indium gallium zinc oxide (space group P2/m, no. 10), substitutional Fe on the Ga site, Ga and Zn ordered in rows, charge 0, spin 5/2, about Cs symmetry, nucleus: O with 1 Ga at 1.88 Å, 1 Fe at 1.92 Å and 1 Zn at 1.99 Å, 1.92 Å from the atom with the most spin, mean of 2 alike; r²SCAN on HSE06 geometries (remark: in a test radical the isotropic part was over 25% off the all-electron value); isotropic hyperfine parameter a for ¹⁷O: -15.0 MHz; anisotropic ¹⁷O hyperfine coupling constant b (A∥ = a + 2b): -2.17 MHz
(101)-oriented α-cristobalite SiO2 with a single-silanol surface concentration of 4.9 × 10¹⁴ cm⁻², surface O atom (bonded to Si, and to Hf of the adsorbate; 0.4 Å below the adsorbate-free surface's top heavy atom) beside the adsorbed product of the step O-Hf(C5H5)(NMe2)2* + NH3 → O-Hf(C5H5)(NH2)(NMe2)* + HNMe2 (earlier: HfCp(NMe2)3 binds at O-H and loses NMe2 as HNMe2), adsorbed at a surface density of 0.61 × 10¹⁴ per cm²; PBEsol ΔSCF on r²SCAN+rVV10 geometries (remark: its lab check passed, but had no case like this; the product may have lower forms); O 1s BE (vs. E_vac of the adsorbate-free surface, one-point calibration to experiment): 536.79 eV; O 1s relative binding energy (substrate line set to zero): -1.15 eV